Calculated properties

[HSE06 hybrid DFT] BiInSb2Te6 in C2, No. 5, C2 order with 58% unlike pairs (remark: doubtful: it includes the strain energy of another functional's geometry): total energy with respect to the Imm2 configuration with 67% unlike-atom pairs = 1.686 meV per atom